First-principles data

## Sn2Pd4YMg(11-20) surface (R-3m), 6.9 Å film
HSE06 hybrid DFT results
calculated band gap: 0.00 eV

## AlIn2NAs2(11-20) surface (P3m1), 7.9 Å film
r2SCAN meta-GGA results
calculated band gap: 0.84 eV

## Ag2ZnSi2 (C2/m)
HSE12 results
calculated band gap: 0.00 eV

## Cd3PbSe4 (Cm)
DD-r2SCANH results
calculated band gap: 1.95 eV

## WPd5Cu4 (P4/mmm), (110) surface, 3.9 Å film
HISS results
calculated band gap: 0.00 eV

## Bi4Ti(001) surface (C2/c), 9.0 Å film
HISS results
calculated band gap: 0.00 eV

## Fe3Mn(100) surface (I4/mmm), 5.1 Å film
HSE06 hybrid DFT results
calculated band gap: 0.00 eV

## InPt2Hf2Sb (I-42d)
rVV10 results
calculated band gap: 0.87 eV

## ordered Hg0.5Zn0.5Te(100) surface (Pna2_1), 7.7 Å film
r2SCAN+rVV10 results
calculated band gap: 1.44 eV

## L12 uranium trialuminide(111) surface, 4.9 Å film
LDA (VWN) results
remark: not the ground state
calculated band gap: 0.00 eV
expt.: bulk UAl3 (Pm-3m): band gap = 0 eV (a metal, no gap)

## Lu2Ge2O7 (C2/m), (110) surface, 10.7 Å film
HSE06 hybrid DFT results
calculated band gap: 5.32 eV

## SnFe6 (C2/m)
PBEsol+DMFT results
calculated band gap: 0.00 eV

## Ni2WTi3(110) surface (P4/mmm), 4.4 Å film
HSE06 hybrid DFT results
calculated band gap: 0.00 eV

## RuZr2Ge2(100) surface (P4/mbm), 6.4 Å film
r2SCAN meta-GGA results
calculated band gap: 0.00 eV

## NiCo8Pd2 (C2/m)
HSE03 results
calculated band gap: 0.00 eV

## MoNb3Ta(100) surface (P-1), 10.3 Å film
optPBE-vdW results
calculated band gap: 0.00 eV

## Gd2SCl4(001) surface (C2/c), 3.4 Å film
HISS results
calculated band gap: 3.86 eV

## Hf3SSe5 (Cm)
HSE06+D3 results
calculated band gap: 1.25 eV

## Al3AuIr2Zr3(10-10) surface (P-62m), 12.6 Å film
r2SCAN meta-GGA results
calculated band gap: 0.00 eV

## OsSbTe(001) surface (P2_1/c), 9.2 Å film
HSE06 hybrid DFT results
calculated band gap: 0.00 eV

## Na2H6PtO6 (P-3), 2D slab, 1 layer
r2SCAN+rVV10 results
calculated band gap: 3.60 eV

## Ga2PdCaGe (I4mm)
PBEsol+SOC results
calculated band gap: 0.00 eV

## TaTi2Hf3N6(010) surface (C2/m), 9.3 Å film
HSE06 hybrid DFT results
calculated band gap: 0.00 eV

## Ti5InBi2 (I4/mcm)
OFR2 results
calculated band gap: 0.00 eV

## CuPS (Pnma)
HSE06 hybrid DFT results
remark: doubtful
calculated band gap: 0.54 eV

## Ga2ZnPd2Y(10-10) surface (P-3m1), 11.0 Å film
HISS results
calculated band gap: 0.00 eV

## GaAlNSb (Cc), (010) surface, 3.7 Å film
HSE06 hybrid DFT results
calculated band gap: 2.28 eV

## AgCsCl2, thin (001)-oriented layer, about 11 Å thick, with Cu for the outermost Ag
PBEsol+D3 results
calculated band gap: 1.84 eV

## ordered GaAlSTe0.5Se1.5 (P1)
HSE06 hybrid DFT results
calculated band gap: 2.96 eV

## IrTi2Si2(010) surface (C2/m), 3.9 Å film
HSE06 hybrid DFT results
calculated band gap: 0.00 eV

## SnAuMg2(110) surface (P4/mmm), 13.8 Å film
HSE03+SOC results
calculated band gap: 0.00 eV

## Hg4MgCa3As4 (P1)
HISS+SOC results
calculated band gap: 0.52 eV